Simulation summary

Task: estimate the HSE06 on r2SCAN geometries result for an O atom (bonded to 1 Ga and 2 Zn at 1.81 to 1.93 Å) in low-density non-crystalline InGaZnO4 (mass density 5.24 g/cm³) (quenched structure 1, no defects) (remark: such values missed their lab check; a learned potential made the glass).
Answer: quadrupole coupling C_Q of ¹⁷O 5.99 MHz

Q: What does r2SCAN+rVV10 give for the reaction O-HfBr3* + H2O → O-HfBr2(OH)* + HBr (co-reactant's ligand exchange; following O-H* + HfBr4 → O-HfBr3* + HBr; the grafted Hf is bonded to one O and one OH of the surface) on hydroxylated α-cristobalite SiO2(101) with 4.9 single silanols per nm² (surface cell area 1.63 nm²)?
A: The zero-point correction to the activation barrier (from the adsorbed state) is -0.16 eV, the zero-point correction to the transition-state energy (relative to the separated reactants) is -0.06 eV, the zero-point correction to the adsorption energy before reaction is 0.10 eV and the zero-point correction to the reaction energy (from the separated reactants to the separated products) is -0.08 eV.